Calculated properties

harmonic transition-state theory on r2SCAN+rVV10//rev-vdW-DF2 predicts that CHCCCHCO* → CHCCCH* + CO* on Rh(100) (remark: the same calculation in rev-vdW-DF2 missed its lab check on barriers) has a log10(kf/s⁻¹) at 200 °C of 7.0, a log10(kf/s⁻¹) at 300 °C of 8.2, a log10(kf/s⁻¹) at 400 °C of 9.1 and a log10 of the reverse rate coefficient in s⁻¹ per surface site at 300 °C, for unit coverages of the reacting species of -0.7. rev-vdW-DF2 predicts that the band of the symmetric C-H stretch of CH3 bonded to O (2 modes per cell) at the reacting site after the step O-Hf(OMe)3* → O-HfH(OMe)2* + H2C=O (earlier: Hf(OMe)4 monomer binds at O-H and loses OMe as MeOH) on OH-terminated α-cristobalite SiO2(101) with 4.9 single Si-OH groups per nm² (A_cell = 1.6 nm²) (remark: not checked against measurements; the product may have lower forms) has an infrared intensity per cell for polarization perpendicular to the surface of 18 km/mol. ωB97X-D3(BJ) predicts that the transition state of the gas-phase protolysis Ti(NH2)CpCl2 + NH3 → Ti(NH2)2CpCl + HCl (step 1 of the 2-step path with 2S+1 = 1) has an imag. freq. (abs. value) of 39 cm⁻¹ and a Hirshfeld charge of the first reactant fragment of -0.18 e. HSE06 ΔSCF predicts that an O atom (bonded to 1 N at 1.47 Å, 1 Ga at 1.93 Å and 1 In at 2.25 Å; bonded to the added N; 1.6 Å into the amorphous InGaZnO4 from the interface) at an O vacancy with added N (charge +1; 0.3 Å into the amorphous InGaZnO4 from the interface) in a stack of amorphous SiO2 on amorphous InGaZnO4 (remark: atoms' shifts narrowly missed their lab check; one small model of the interface; includes a wider rearrangement of the stack) has an O 1s core-level shift (CLS) referenced to the same atom in the defect-free cell of 1.84 eV. r2SCAN on r2SCAN+rVV10 geometries predicts that a C atom (in C6H16HfN2; bonded to 3 H and C; C-C 1.53 Å) of the adsorbed product of the step O-H* + O-Hf(NEtMe)3* → (O)2Hf(NEtMe)2* + HNEtMe (earlier: Hf(NEtMe)4 binds at O-H and loses NEtMe as HNEtMe) on hydroxylated m-ZrO2(001) at a bridging OH coverage of 7.5 nm⁻² (at a coverage of 0.93/nm²) (remark: the product may have lower forms) has a ground-state q_Bader(C) of 0.01 e, a Bader charge of C with the core hole (hole charge included) of -1.11 e and a gain in QTAIM electron population of the adsorbate due to the core hole (exaggerates the charge transfer) of 0.13. LAK on r2SCAN geometries predicts that a Ga atom (neighbours O at 1.83, 1.85 and 1.90 Å; H at 1.58 Å; nearest metal Ga at 3.01 Å; 1.58 Å from the defect) at an O vacancy holding two H (charge 0; as two H on metals; the missing O was bonded to 2 In and 2 Ga; nearest metals Ga at 2.0 Å, Ga at 2.0 Å, In at 2.6 Å, In at 2.6 Å and Ga at 3.5 Å) in amorphous oxide of In and Ga in the atomic ratio 2:1 (remark: such values missed their lab check; a learned potential made the glass) has a C_Q(⁷¹Ga) of 11.7 MHz and an asymmetry ηQ of the quadrupole coupling tensor of 0.76. r²SCAN gives a complex of a substitutional F impurity at the O site and a substitutional Al impurity at the Si site in N2OSi2 (Cmc21, No. 36) (ground-state structure at each charge state q) (remark: not checked against measurements) a relaxation volume of the defect with charge 0 of 6.6 Å^3, a strain derivative of the formation energy in charge state 0 under tensile biaxial strain in the (001) plane of -72 meV/% and a strain coefficient of the formation energy for uniaxial stress along [100], tension positive, charge state q = 0 of 0 meV/%. LAK on r2SCAN geometries gives bulk GaAs (F-43m) in which 1.56% of the gallium sites are occupied by yttrium (impurity density 3.4×10²⁰ cm⁻³) (non-SOC calculation, ordered array of neutral impurities, host at its undoped r2SCAN lattice constants) (remark: not checked against measurements) an impurity potential seen by electrons 0.43 eV from EC at a crystal momentum transfer of 0.96 Å⁻¹ (rms matrix element × V_cell) of 49 eV Å³. RPBE//r2SCAN+rVV10 gives the etch step *RuF3 + *F → RuF4(g) (the Ru is an adatom, and takes F from the terrace) on RuAl(110) surface carrying 4.0 F atoms per nm² on its terrace (A = 1.00 nm² per surface cell) (remark: not checked against measurements; a structure isn't fully relaxed; its electronic state is in doubt; r2SCAN+rVV10's magnetism here may be an artefact; the open-shell product is less sure) a desorption energy of the gaseous product relative to its most stable adsorbed state found of 3.89 eV. r2SCAN+rVV10 gives an unsupported 5-cation-layer Hf0.5Zr0.5O2 (211) slab cleaved from the antipolar Pbca phase (10.0 x 5.2 x 5.1 Å reference cell for hkl, interleaved Hf and Zr planes, top and bottom surfaces each with 8 H2O adsorbed per 90 Å² cell) (remark: not checked against measurements; some molecules are loosely bound and turn easily; sensitive to the arrangement of H) a Δd_1,2/d_bulk (cation layers counted from the higher-vacuum-level face) of 0.0 % and a Δd_4,5/d_bulk (cation layers counted from the higher-vacuum-level face) of -0.3 %. PBEsol ΔSCF on r2SCAN+rVV10 geometries gives a surface Pt atom (bonded to H and 9 Pt; level with the adsorbate-free surface's top heavy atom; one of 3 alike) beside reacted SiHCl3 (split into Cl3Si (on Pt) and H (on Pt)) on pristine Pt(111) (at a coverage of 0.94/nm²) (remark: its lab check passed, but had no case like this; other products may be lower) a Pt 4f7/2 BE (vs. EF, one-point calibration to experiment) of 70.81 eV and a platinum 4f7/2 core-electron binding energy shift (ΔCEBE) from the same level in the substrate of -0.25 eV. BEEF-vdW on rev-vdW-DF2 geometries gives an ordered monolayer of the carboxylic acid C7H6O2 (R-COOH → RCOO* + ½ H2, R = phenyl) on clean NiAl(110) surface (remark: this kind of calculation missed its lab check) a grafting density σ with the lower energy per molecule (tested at 3.46 and 4.33) of 4.33 molecules/nm². r²SCAN predicts that a vacancy of Ga next to interstitial H in zinc-blende GaP (F-43m) (charge -2, C3v symmetry, atom: the defect's H, with 1 P as neighbours) has a highest single-atom vibrational wavenumber with all other atoms frozen of 2298 cm⁻¹, a single-atom vibrational frequency along the axis of intermediate stiffness with all other atoms frozen of 581 cm⁻¹ and an Einstein wavenumber along the softest principal axis (all other atoms fixed) of 577 cm⁻¹. RPBE//rev-vdW-DF2 predicts that the reaction HCOOH* → HCO* + OH* on Ru(0001) precovered with 2.5 acac per nm² (1.59 nm² cell, acac: acetylacetonate) (remark: any barrier to entering the layer is left out; the top lies below the separated reactants or products) has a transition-state energy referenced to the vapour-phase reactant of 0.39 eV. r²SCAN gives NbSi2 (P6222, No. 180) (C40 phase, under uniaxial tensile stress along [2-1-10]) (remark: not checked against measurements) a nominal tensile strain at the stress maximum of 17.5 %. r2SCAN ΔSCF gives a complex of a substitutional F impurity at the O site and a substitutional Al impurity at the Si site in hafnon (HfO4Si) (charge 0, atom: Hf with 7 O at 2.05 to 2.28 Å and 1 F at 2.18 Å, 2.2 Å from the defect) (remark: such values missed their lab check, which had only other elements; the frozen core may make Hf's shifts 10 to 20% too large) a Hf 4f core-level binding energy shift from the defect-free crystal of 0.28 eV, an initial-state Hf 4f binding-energy shift with respect to the pristine crystal of 0.26 eV and a screening contribution to the Hf 4f binding-energy shift with respect to the pristine crystal of 0.02 eV. ωB97X-D3(BJ) gives the transition state of the gas-phase reaction MoCp2 + Si(OH)(CH3)(OSiH3)2 → MoH(OSi(CH3)(OSiH3)2)Cp2 (triplet path; second reactant: a molecular model of a silanol beside a methyl; surface modeled: a low-k organosilicate) an imag. freq. (abs. value) of 738 cm⁻¹, a Hirshfeld charge of the first reactant fragment of 0.55 e and a Nα − Nβ on the first reactant fragment of 1.86. TASK predicts that Si replacing Hf near the interface of (100)-oriented orthorhombic Hf0.5Zr0.5O2 on amorphous SiO2 (site 4.5 Å deep in the orthorhombic Hf0.5Zr0.5O2 layer from interface 1, bound to 7 O atoms) (remark: one site in one model; the same calculation in HSE06 missed its lab check) has a defect charge transition energy (0/-2) above the valence band edge of orthorhombic Hf0.5Zr0.5O2 of 4.76 eV. DD-r2SCAN gives a complex of H in an interstitial position and a C interstitial in diamond (C) (total magnetic moment 0 μB for q = +1 and 1 μB for q = 0) (remark: such values missed their lab check) an emission linewidth at 0 K for electron capture by the +1 charge state of 0.24 eV and a FWHM at 0 K of the luminescence from hole capture by a centre of charge 0 of 0.23 eV. LAK with a full core hole on r2SCAN geometries gives the O atom (of those within 4 Å) whose 1s level changes most at an O vacancy (charge 0) in amorphous oxide of In and Ga in the atomic ratio 1:1 (remark: such values missed their lab check; a learned potential made the glass; some sites may ionize in a larger cell; some sites aren't minima in HSE06; some sites include a lasting rearrangement of the glass) a highest of 32 site-resolved oxygen K-edge absorption centroids (taken from 528 to 548 eV, spectra broadened by 1 eV and calibrated to the experimental ZnO peak) of 539.23 eV, a 1σ(E_centroid) for O K-edge XAS over 32 sites of 0.30 eV, a centroid of the O K-edge X-ray absorption spectrum between 528 and 548 eV, broadened by 1 eV, aligned to the experimental peak of ZnO and averaged over the 5 sites where O is coordinated by 3 Ga of 538.53 eV, a mean O K-edge absorption centroid energy of the 11 O atoms bonded to 2 In and 1 Ga (window 528–548 eV, broadening 1 eV, energy scale calibrated to the measured peak of ZnO) of 538.39 eV, a mean O K-edge absorption centroid energy of the 3 O atoms bonded to 2 In and 2 Ga (window 528–548 eV, broadening 1 eV, energy scale calibrated to the measured peak of ZnO) of 538.38 eV and a centroid of the O K-edge X-ray absorption spectrum between 528 and 548 eV, broadened by 1 eV, aligned to the experimental peak of ZnO and averaged over the 3 sites where O is coordinated by 3 In of 538.49 eV. HSE06 gives vanadium (V, which isn't a vacancy) on Si's site next to interstitial C in 4H-SiC (P63mc) (in its lowest form at each charge) (remark: the spin is unsure; not checked against measurements) an algebraically smallest eigenvalue of Pij, the elastic dipole tensor, in the +1 charge state with EF at the valence-band edge (positive if the crystal expands) of 17.1 eV, a middle eigenvalue of the elastic dipole tensor, charge state +1, EF at the valence band maximum (positive for lattice expansion) of 17.1 eV and a largest eigenvalue of the defect force-dipole tensor at charge +1, with the Fermi level at the valence band edge (positive when the defect expands the lattice) of 19.5 eV. RPBE//r2SCAN+rVV10 gives the etch step *AlCl + HCl(g) → *AlCl-Cl + H (on 1 N), where Cl is shared with Al (HCl splitting its H-Cl bond; once the site has reacted with 1 HCl) on clean AlN(10-10) surface (0.93 nm² slab model) (remark: not checked against measurements; a barrierless path may exist; a higher saddle may lie on the way; the molecule first splits at other atoms; the saddle covers only a later part of the step) a reaction barrier relative to the initial structure of the pathway of 0.31 eV and a barrier height relative to the separated reactants of -2.25 eV. TASK on r2SCAN+rVV10 geometries predicts that an orthorhombic (Pca2_1) ZrO2(111) ferroelectric capacitor with Ru(0001) electrodes at zero bias (6 cation planes thick, hcp Ru strained to fit the film, abrupt single-domain model, polarization counted from cubic fluorite, with 1/2 O removed for each outermost cation at its top interface, at the bottom electrode) (remark: the same calculation in r2SCAN+rVV10 missed its lab check; includes any change in the interface's bonding) has a change in electron Schottky barrier height on polarization reversal (P away from minus toward the electrode) of -0.30 eV. PBE0-D3(BJ)//ωB97X-D3(BJ) predicts that the gas-phase insertion MoHCp(CO)3 + SiH2 → Mo(SiH3)Cp(CO)3 (remark: the same calculation in ωB97M-V missed its lab check on activation energies; a lower saddle may exist; one step's saddle wasn't found in DFT) has a TS enthalpy at 298 K relative to separated reactants (singlet pathway, step 2 of 2) of -92.1 kJ/mol. r²SCAN predicts that a single interstitial In atom in a-HfO2 (net charge +3, mean of the cells) (remark: a learned potential made the glass) has a Bader charge on the indium (In) atom before migration of 1.96 e, a total magnetization at the starting point of the migration path of 0.0 μ_B, a d_min(In–X), X = any atom, migration initial state of 2.04 angstrom and an E_strain of the glass (initial state of migration) of 4.03 eV. r2SCAN on HSE06 geometries predicts that a complex of a substitutional Fe impurity at the Ga site and a substitutional B impurity at the Ga site in wurtzite GaN (P63mc, No. 186) (charge -1, spin 2, about C1 symmetry, nucleus: Ga with 4 N at 1.90 to 2.01 Å, 3.09 Å from the atom with the most spin) has a ⁶⁹Ga quadrupolar coupling constant CQ of -16.6 MHz and a Voronoi spin population of the atom of 0.008 electrons. rev-vdW-DF2 on r2SCAN+rVV10 geometries predicts that the reaction Si-CH3 + CH3OH → Si-OCH3 + CH4 of one molecule with one Si-CH3 bond in amorphous SiC:H dielectric whose H atomic fraction is 42% (represented by Si40C44H60) (average of 3 typical bonds) (remark: the same calculation in r2SCAN+rVV10 missed its lab check on reaction energies; the glass is a bond-switching model) has an E(reacted glass) + E(gas-phase by-product) − E(pristine glass) − E(gas-phase reactant) of -1.16 eV. r²SCAN gives a Zn atom (bonded to 4 O; 3.32 Å from the defect) at an O vacancy holding one H (charge -1; as H on metal; the missing O was bonded to 1 Ga and 2 Zn; nearest metals Ga at 1.6 Å, Zn at 1.7 Å, Zn at 2.3 Å, Zn at 3.1 Å and Zn at 3.2 Å) in amorphous In-Ga-Zn oxide (In:Ga:Zn = 1:1:4) (remark: not checked against measurements; a learned potential made the glass; metals trap two of the electrons, and in HSE06 such forms are almost never as stable as charge +1; without the cell's charged background, about 0.2 eV higher per unit of positive charge; with the core hole its sign may differ) an initial-state Zn 1s core-level binding energy shift relative to the Zn average in the defect-free film of 0.01 eV and an initial-state zinc 1s core-electron binding energy minus that of the same atom without the defect of 0.04 eV. rev-vdW-DF2 on r2SCAN+rVV10 geometries gives the reaction Si-N + HCl → Si-Cl + H-N of one molecule with one Si-N bond in non-crystalline Hf2Si2O5N2 (min. found across such bonds) (remark: barely checked against measurements; a learned potential made the glass; probably about 0.2 eV too low, to judge by coupled cluster on molecules; the search is unsure in glasses with a metal; the molecule may have easier ways to react; the attacked bond doesn't fully break) a relative TS energy ΔETS (w.r.t. the gas-phase reactant and guest-free glass) of 0.90 eV. r²SCAN gives an extra F atom in amorphous TaC (in one cell, at the most stable site, with nearby atoms Ta 2.20, Ta 2.20, Ta 2.21 Å away) (remark: a most stable site has a host atom moved to another place, and a lower one may have been missed; a learned potential made the glass) an atoms-in-molecules (AIM) net charge on the F atom of -0.82 e, an approximate partial molar volume of fluorine (per atom) of 3.8 Å^3 and a maximum host-atom displacement d_max (found for carbon) of 5.11 angstrom. r2SCAN+rVV10 + harmonic transition-state theory on rescaled r2SCAN geometries and vibrations gives diffusion of interstitial P in Si2Ti (Cmcm, No. 63) (P replacing Si at rest, the Si atom expelled, D along [010] (slowest direction)) (remark: not checked against measurements; the lowest interstitial has a host atom off its site, which may take a high barrier to reach; in the undisturbed crystal it would dissolve less, bind to vacancies more strongly and perhaps move faster; one saddle of the network is mostly a move of host atoms, with an assumed prefactor; a lower path may have been missed; most of the impurity would be trapped at vacancies, so a measured diffusivity would be lower; reaching this path from the most stable site may cost more) a log10 of the diffusion coefficient in m²/s at 100 °C of -26.5, a log10 of the diffusion coefficient in m²/s at 400 °C of -17.7, a log10 of the diffusion coefficient in m²/s at 800 °C of -13.7, an apparent activation energy of the diffusion coefficient at 400 °C of 1.45 eV and a common logarithm of the diffusion frequency factor D₀ in m²/s at 400 °C of -6.8. RPBE//r2SCAN+rVV10 predicts that the reaction La* + 3 Cl* + 3 C2H6(g) → La vacancy + La(C2H5)3(g) + 3 HCl(g) at a top La atom (originally bonded to 8 Cl) on LaCl3(10-10) (1.96 nm² cell) (remark: r2SCAN+rVV10 missed its lab check on which materials etch) has an overall reaction energy per atom removed of 10.35 eV.